DFT results

Q: What does ωB97X-D3(BJ) give for the transition structure for formation of InClF2 and SiF(CH3)3 via gas-phase ligand exchange of InF3 with SiCl(CH3)3 (on the singlet potential energy surface)?
A: The magnitude of the imaginary frequency is 163 cm-1 and the total Hirshfeld charge on the first reactant's atoms is -0.14 e.

Task: estimate the ωB97X-D3(BJ) result for the TS of the protolysis Ta(OH)2I3(g) + H2O(g) → Ta(OH)3I2(g) + HI(g) (singlet pathway, elementary step 1 of 2).
Answer: magnitude of the imaginary frequency 54 cm-1 and total Hirshfeld charge on the first reactant's atoms -0.14 e

Task: estimate the ωB97X-D3(BJ) result for the transition state of the gas-phase ligand exchange Pt(CH3)2(cod) + SiH2I2 → Pt(CH3)(cod)I + SiH2ICH3 (singlet path, step 1 of 2; cod: 1,5-cyclooctadiene).
Answer: magnitude of the imaginary frequency 23 cm-1, Pt-Si distance (additional bond between the two reactants) 2.39 Å, Pt-Si Mayer bond order (additional bond between the two reactants) 0.84 and total Hirshfeld charge on the first reactant's atoms 0.53 e

Task: estimate the ωB97X-D3(BJ) result for the transition state of the gas-phase oxidative addition Rh(hfac)(CO)2 + NH3 → RhH(hfac)(NH2)(CO)2 (singlet path; hfac: hexafluoroacetylacetonate).
Answer: magnitude of the imaginary frequency 1074 cm-1 and total Hirshfeld charge on the first reactant's atoms 0.09 e

Task: estimate the B3LYP-D4/C-PCM result for the second transition state in the aqueous cleavage of the Nb-N bond of NbO(OH)2-NHNbO(OH)2 (a cluster model of the oxidised surface of a nitride of Nb) by F⁻ (3 further explicit waters, etchant at 1 mol/L, a path on which the metal first binds the new group; at this point: Nb-N breaks).
Answer: magnitude of the imaginary frequency 42 cm-1

Q: What does ωB97X-D3(BJ) give for the ZrF4 + SiH2Cl2 → Zr(SiHCl2)F3 + HF silylation transition state in the gas phase (on the singlet potential energy surface)?
A: The magnitude of the imaginary frequency is 235 cm-1, the Zr-Cl distance (additional bond between the two reactants) is 2.74 Å, the Zr-Cl Mayer bond order (additional bond between the two reactants) is 0.34 and the total Hirshfeld charge on the first reactant's atoms is -0.13 e.

Task: estimate the ωB97X-D3(BJ) result for the SiH3N(CH3)2 + Si2Cl6 → SiH3SiCl3 + SiCl3N(CH3)2 silylation transition state in the gas phase (on the singlet potential energy surface).
Answer: magnitude of the imaginary frequency 100 cm-1 and total Hirshfeld charge on the first reactant's atoms 0.17 e

Task: estimate the ωB97X-D3(BJ) result for the transition state of the gas-phase abstraction W((CH3)3CN)2(N(CH3)2)2 + OH → W(CH3C(CH2)(CH3)N)((CH3)3CN)(N(CH3)2)2 + H2O (on the doublet potential energy surface).
Answer: magnitude of the imaginary frequency 1149 cm-1, total Hirshfeld charge on the first reactant's atoms 0.14 e and net spin population on the first reactant's atoms 0.41

Q: What does ωB97X-D3(BJ) give for the transition state of the gas-phase ligand exchange Co(acac)2 + AlH(CH3)2 → CoH(acac) + Al(acac)(CH3)2 (quartet path, step 1 of 2; acac: acetylacetonate)?
A: The magnitude of the imaginary frequency is 61 cm-1, the total Hirshfeld charge on the first reactant's atoms is 0.26 e and the net spin population on the first reactant's atoms is 2.98.

Q: What does ωB97X-D3(BJ) give for the transition state of the gas-phase protolysis NiCp(NO) + CH3OH → Ni(CH3O)(NO) + CpH (singlet path) (remark: spin-contaminated)?
A: The magnitude of the imaginary frequency is 879 cm-1, the total Hirshfeld charge on the first reactant's atoms is 0.10 e and the magnitude of the net spin population on the first reactant's atoms is 0.06.

Q: What does ωB97X-D3(BJ) give for the transition state of the gas-phase ligand exchange Sn(N(CH3)2)4 + BH3 → SnH(N(CH3)2)3 + BH2N(CH3)2 (on the singlet potential energy surface)?
A: The magnitude of the imaginary frequency is 194 cm-1, the Sn-B distance (additional bond between the two reactants) is 2.72 Å, the Sn-B Mayer bond order (additional bond between the two reactants) is 0.21 and the total Hirshfeld charge on the first reactant's atoms is 0.14 e.

Q: What does ωB97X-D3(BJ) give for the transition structure for formation of SiH2BrN(CH3)2 and BHBr2 via gas-phase ligand exchange of SiH3N(CH3)2 with BBr3 (on the singlet potential energy surface)?
A: The magnitude of the imaginary frequency is 127 cm-1, the Si-B distance (additional bond between the two reactants) is 2.56 Å, the Si-B Mayer bond order (additional bond between the two reactants) is 0.15 and the total Hirshfeld charge on the first reactant's atoms is 0.24 e.

Q: What does ωB97X-D3(BJ) give for the transition structure for formation of MoClF4 and BCl2F via gas-phase ligand exchange of MoF5 with BCl3 (on the doublet potential energy surface)?
A: The magnitude of the imaginary frequency is 160 cm-1, the total Hirshfeld charge on the first reactant's atoms is -0.10 e and the net spin population on the first reactant's atoms is 0.98.

Task: estimate the ωB97X-V result for the transition state of the gas-phase ligand exchange Co(CH2CHCH2)(CO)3 + BCl3 → CoCl(CO)3 + BCl2CH2CHCH2 (singlet path, step 2 of 2).
Answer: magnitude of the imaginary frequency 44 cm-1 and total Hirshfeld charge on the first reactant's atoms 0.22 e

Task: estimate the ωB97X-D3(BJ) result for the TS of the protolysis MoOCl3(g) + HCOOH(g) → MoO(HCOO)Cl2(g) + HCl(g) (on the doublet potential energy surface).
Answer: magnitude of the imaginary frequency 194 cm-1, total Hirshfeld charge on the first reactant's atoms 0.08 e and net spin population on the first reactant's atoms 0.96

Q: What does ωB97X-D3(BJ) give for the transition structure for formation of PtH2(CO)2 and SiH3CH3 via gas-phase ligand exchange of PtH(CH3)(CO)2 with SiH4 (singlet pathway, elementary step 1 of 2)?
A: The magnitude of the imaginary frequency is 217 cm-1, the Pt-Si distance (additional bond between the two reactants) is 2.56 Å, the Pt-Si Mayer bond order (additional bond between the two reactants) is 0.44 and the total Hirshfeld charge on the first reactant's atoms is 0.08 e.